Compound, Case, Method, Normal component of the Si kinetic energy after 6.16 fs [eV], Normal component of the Si kinetic energy after 13.05 fs [eV], Normal component of the Si kinetic energy after 19.52 fs [eV], Normal component of the Si kinetic energy after 27.62 fs [eV], Normal component of the Si kinetic energy after 36.2 fs [eV], Normal component of the Si kinetic energy after 45.46 fs [eV]
dimerized Si0.5Ge0.5(100) (2×1) with one H adsorbed on every dimer atom, "recoil ejection of Si from the surface, kick along the outward normal to the Si atom, which has 3 Si-Ge and 1 Si-Si bonds to the surface and lies 2.69 Å below the highest atom, 1.22 nm² cell at 0 K, one trajectory after a recoil of 11.6 eV", r²SCAN molecular dynamics, 10.09, 7.50, 6.19, 5.46, 4.86, 3.95